{"compound": "clean TiSi₂(001) with the C54 structure", "system": "reaction Hf(NMe2)4 → C8H23HfN4* + H* (by C-H scission; Hf(NMe2)4 = tetrakis(dimethylamido)hafnium) at a full inhibitor layer of butylphosphonic acid (bound by BuPO3H2 → PC4H10O3* + H*; 3.8 per nm²), surface cell area 1.57 nm²", "method": "optB88-vdW//r2SCAN+rVV10", "remark": "not checked against measurements; an unconfirmed saddle; the slab has a lower form", "activation energy Ea referenced to the adsorbed state [eV]": 1.64}
{"compound": "Si(110) surface with each topmost Si atom capped by one hydrogen atom", "system": "reaction Si-H* + MoO2Cl2 → Si-MoO2Cl* + HCl, surface cell area 1.25 nm²", "method": "HSE06-D3(BJ)//r2SCAN+rVV10", "remark": "r2SCAN+rVV10 missed its lab check on barriers; a higher saddle may lie on the way; a spin crossing wasn't calculated; an unconfirmed saddle", "activation energy Ea referenced to the adsorbed state [eV]": 1.62, "ETS − E(separated reactants) [eV]": 1.12}
{"compound": "hydroxylated monoclinic HfO2(-111), with 2.3 terminal OH and 2.3 bridging OH per nm²", "system": "reaction C4H9S* + H* → BuSH at a full inhibitor layer of butanethiol (bound by BuSH + OH* → C4H9S* + H2O; 3.8 per nm²), 1.31 nm² cell", "method": "rev-vdW-DF2//r2SCAN+rVV10", "remark": "r2SCAN+rVV10 missed its lab check on layers' densities and losses; the saddle may be that of another motion", "activation barrier [eV]": 0.78}
{"compound": "Cu₂O(100) with 5.6×10¹⁴ cm⁻² bridging OH (copper native oxide model)", "system": "reaction O-H* + hexyne → O-(hexyne·H)* (with one of the surface's O pulled off it and onto the C; hexyne = 3-hexyne), surface cell area 1.43 nm²", "method": "r2SCAN+rVV10", "remark": "this method missed its lab check on barriers; a lower path may exist", "activation energy Ea referenced to the adsorbed state [eV]": 1.24, "ETS − E(separated reactants) [eV]": 0.44}
{"compound": "low-cristobalite SiO₂(101) carrying 4.9 surface-bound Cl per nm²", "system": "reaction MoCl5 → MoCl4(Cl)* + Cl* (in which the surface's Si-Cl bond parts, with what it took from the surface in brackets), surface cell area 1.63 nm²", "method": "r2SCAN+rVV10", "remark": "this method missed its lab check on barriers", "activation energy Ea referenced to the adsorbed state [eV]": 1.39, "ETS − E(separated reactants) [eV]": 1.00}
{"compound": "amorphous Al₂O₃ with a surface F density of 7.2 nm⁻²", "system": "reaction RuCp2 → Ru(C5H5)* + C5H5* (RuCp2 = bis(cyclopentadienyl)ruthenium), surface cell area 1.11 nm²", "method": "r2SCAN+rVV10", "remark": "this method missed its lab check on barriers; a lower path may exist; a structure isn't fully relaxed; one patch of a glass that a learned potential made; the slab has a lower form", "activation energy Ea referenced to the adsorbed state [eV]": 3.20, "ETS − E(separated reactants) [eV]": 2.17}
{"compound": "β-Si3N4(0001) with 6.0 OH and 6.0 NH per nm², carrying the product of Ru(chd)(CO)3 → Ru(chd)(CO)2* + CO", "system": "reaction Ru(chd)(CO)2* + H2 → Ru(chd)(CO)(H2)* + CO, surface cell area 1.50 nm²", "method": "optB88-vdW//r2SCAN+rVV10", "remark": "not checked against measurements; the reference surface relaxed to a lower form; the slab has a lower form", "activation energy Ea referenced to the adsorbed state [eV]": 1.54, "ETS − E(separated reactants) [eV]": 1.44, "largest barrier from any local minimum along the path [eV]": 1.58, "reaction energy with the products still adsorbed, referenced to the separated reactants [eV]": 1.25, "net reaction energy with reactants and products at infinite separation [eV]": 1.37, "byproduct desorption energy, E_des [eV]": 0.11}
{"compound": "Si0.5Ge0.5(100)-(2×1), with one H on each dimer atom", "system": "reaction Ge-H* + MoOCl4 → Ge-MoOCl3* + HCl, 1.22 nm² cell", "method": "optB88-vdW//r2SCAN+rVV10", "remark": "r2SCAN+rVV10 missed its lab check on barriers; an electron probably moves on adsorption; one random arrangement of the alloy", "activation energy Ea referenced to the adsorbed state [eV]": 0.92}
{"compound": "uncovered cubic TaN(100) in a distorted form", "system": "reaction hexyne → C6H10* (in which its C bonds to the surface's N; hexyne = 3-hexyne), surface cell area 1.54 nm²", "method": "RPBE//r2SCAN+rVV10", "remark": "r2SCAN+rVV10 missed its lab check on barriers; a structure isn't fully relaxed; its electronic state is in doubt; the ideal slab's distortion is peculiar to this cell", "activation energy Ea referenced to the adsorbed state [eV]": 1.76, "ETS − E(separated reactants) [eV]": 0.83}
{"compound": "hydroxylated monoclinic ZrO2(-111), with 4.5 bridging OH per nm², carrying the product of Ru(chd)(CO)3 → Ru(chd)(CO)2* + CO", "system": "reaction Ru(chd)(CO)2* + H2 → RuH(CO)2(chd·H)*, surface cell area 1.33 nm²", "method": "ωB97M-V//r2SCAN+rVV10", "remark": "not checked against measurements; other bonds change too; the adsorbed and transition states count from slightly different forms of the surface; the reference surface relaxed to a lower form; the saddle may be that of another motion", "activation energy Ea referenced to the adsorbed state [eV]": 0.82}
{"compound": "pristine (100) surface of TiN", "system": "reaction RuCpEt(CO)2 → RuC9H10O2* (in which its C bonds to the surface's N; RuCpEt(CO)2 = dicarbonyl(cyclopentadienyl)(ethyl)ruthenium), surface cell area 1.16 nm²", "method": "r2SCAN+rVV10", "remark": "this method missed its lab check on barriers; the saddle may be that of another motion", "activation energy Ea referenced to the adsorbed state [eV]": 0.87, "ETS − E(separated reactants) [eV]": -0.88}
{"compound": "wurtzite CoO(0001) with 5.7 bridging OH per nm² (a model of native cobalt oxide)", "system": "reaction C4H12NSi* + H2 → C4H13NSi + H* at a full inhibitor layer of bis(dimethylamino)dimethylsilane (bound by SiMe2(NMe2)2 + H* → SiC4H12N* + C2H7N; 2.8 per nm²), surface cell area 1.40 nm²", "method": "rev-vdW-DF2//r2SCAN+rVV10", "remark": "r2SCAN+rVV10 missed its lab check on layers' densities and losses; a higher saddle may lie on the way; this method nearly closes the oxide's gap", "activation energy Ea referenced to the adsorbed state [eV]": 2.18, "ETS − E(separated reactants) [eV]": 2.12}
{"compound": "clean (110) facet of W", "system": "reaction Ru(acac)3 → Ru(acac)2* + acac* (Ru(acac)3 = tris(acetylacetonato)ruthenium), surface cell area 1.48 nm²", "method": "r2SCAN+rVV10", "remark": "this method missed its lab check on barriers; a higher saddle may lie on the way; a lower path may exist; a structure isn't fully relaxed; crowded by its periodic images; the adsorbed molecule has a nearly broken bond", "activation energy Ea referenced to the adsorbed state [eV]": 1.67}
{"compound": "4H-SiC(0001) surface with one OH group bonded to each topmost Si", "system": "reaction O-H* + HfCp(NMe2)3 → O-Hf(C5H5)(NMe2)2* + HNMe2 (HfCp(NMe2)3 = (cyclopentadienyl)tris(dimethylamido)hafnium), surface cell area 0.98 nm²", "method": "optB88-vdW//r2SCAN+rVV10", "remark": "r2SCAN+rVV10 missed its lab check on barriers; a higher saddle may lie on the way; on the hexagonally stacked one of this polytype's two terraces", "activation energy Ea referenced to the adsorbed state [eV]": 0.23, "ETS − E(separated reactants) [eV]": -0.75}
{"compound": "bare NiAl(110)", "system": "reaction C4H9S* → C4H9* + S* at a full inhibitor layer of butanethiol (bound by BuSH → C4H9S* + ½ H2; 6.5 per nm²), 0.92 nm² cell", "method": "rev-vdW-DF2//r2SCAN+rVV10", "remark": "r2SCAN+rVV10 missed its lab check on layers' densities and losses", "activation barrier [eV]": 0.94}
{"compound": "clean (110) facet of Mo", "system": "reaction C3H9Si* → CH3* + C2H6Si* at a full inhibitor layer of chlorotrimethylsilane (bound by SiMe3Cl → SiC3H9* + Cl*; 2.0 per nm²), surface cell area 1.54 nm²", "method": "rev-vdW-DF2//r2SCAN+rVV10", "remark": "r2SCAN+rVV10 missed its lab check on layers' densities and losses", "activation barrier [eV]": 0.40}